DFT results

crystal	symmetry	system	functional	result
PbFCl	P63/mmc	uniaxial [0001] strain of +0.5%	PET-MAD-S 1.6 (machine-learned potential)	strain-induced change in total energy 0.062 meV per atom; uniaxial stress σ (positive in tension) 0.183 GPa
zinc-blende GaAs	F-43m	+1.5% uniaxial strain along [110]	bond-order (force field)	strain-induced change in total energy 1.694 meV per atom; uniaxial stress σ (positive in tension) 1.596 GPa
Cd2Zn6S7Se	P3m1	+1.6% biaxial strain in the (0001) plane, other dimensions held	PET-OMAD-S (machine-learned potential)	strain-induced change in total energy 5.133 meV per atom; average in-plane stress (σ_xx + σ_yy)/2 (tensile > 0) 2.366 GPa
Zr6GaSn	P-6m2	-2% biaxial strain in the (0001) plane	PET-OMat-S (machine-learned potential)	strain-induced change in total energy 10.92 meV per atom; average in-plane stress (σ_xx + σ_yy)/2 (tensile > 0) -4.136 GPa